{"compound": "La₂ZrO₂", "space_group": "I4/mmm", "method": "r²SCAN", "volume per atom [Å3/atom]": 25.9}